Calculated properties

Q: What does HSE06 give for W at an interstitial site in m-HfO<sub>2</sub> (total magnetic moment 0 μB for q = +4 and 1 μB for q = +3) (remark: the spin is unsure; a lower electronic state was found; an unsure charge correction; such values missed their lab check)?
A: The emission width at 0 K (electron capture at charge +4) is 0.50 eV.

Q: What does r²SCAN+rVV10 give for the band of the Si-O stretch of OH bonded to Si (one mode per cell) at the reacting site after the step O-SiMe3* + InMe3 → O-InMe2* + SiMe4 (earlier: SiMe3(NMe2) binds at O-H and loses NMe2 as HNMe2) on hydroxylated α-cristobalite SiO<sub>2</sub>(101) (single silanols, 4.9 OH/nm²) (in-plane cell area of 1.6 nm²) (remark: the product may have lower forms)?
A: The mean length of the stretching bonds is 1.627 Å and the Cartesian force constant between the bond's two atoms (along the bond) is 26.3 eV/Å².